Simulation summary

With r2SCAN+U, we obtain for CuGeO3 in P21/c an incompressibility of 181 GPa. Experimentally, CuGeO3 (Pmma) has a bulk modulus of 40 GPa.
Calculations on ordered Hf0.5Ti1.5As in I4mm with r²SCAN yield a shear modulus μ of 71 GPa and a Young's modulus of 184 GPa.
Calculations on hexagonal GdInO3 with r²SCAN yield a volumetric mass density of 7.38 g/cm³, a signed distance to the hull of all other phases (positive above) of -5 meV atom⁻¹ and an energy of cohesion of 5.78 eV per atom.
With r2SCAN with independent particles and HSE06's gap, at long wavelengths, we obtain for ordered CdTe0.25Se0.75 in Pmm2 (gap: HSE06, wavelength: 589, thickness: 500) a n(0) (IPA) of 2.55 and an IPA birefringence Δn(0) in the static limit of 0.001.
Calculations on BiAlS3 in P21/m with r2SCAN+rVV10 yield a volumetric mass density of 4.38 g/cm³, a signed distance to the hull of all other phases (positive above) of 67 meV atom⁻¹ and an energy of cohesion of 3.88 eV per atom.
With HSE06, we obtain for NbV3O8 in P2/m an E_form of -2.67 eV per atom.
With r²SCAN, we obtain for Y4Mg3Tl in R-3m an atomic volume of 27.3 A^3/atom.
Calculations on K2Mn3O7 in P-1 with r²SCAN yield a volumetric mass density of 3.81 g/cm³, a signed distance to the hull of all other phases (positive above) of -26 meV atom⁻¹ and an energy of cohesion of 4.66 eV per atom.
With r²SCAN, we obtain for Rb2Sr(SeO4)2 in R-3m an atomic volume of 16.2 A^3/atom.
With r2SCAN+rVV10, we obtain for Cd3Se2S in Cc a shear modulus μ of 15 GPa and a Young's modulus of 41 GPa.
With r²SCAN, we obtain for Mg3Cr2S6 in P-31c an incompressibility of 80 GPa.
With r²SCAN, we obtain for ordered FeGa0.25Al0.75 in Pmmm a magnetic moment of 0.00 μ_B/atom.